Compound; Symmetry; Theory; Result
CuAu2TaS4; P-42m, #111; DFT-r2SCAN; "mass per unit volume 6.59 g cm⁻³; decomposition energy (negative if stable) 104 meV atom⁻¹; E_coh 4.33 eV/atom"
CsHf25C20Sb10; C2/m, #12; r²SCAN+rVV10; bulk modulus B0 64 GPa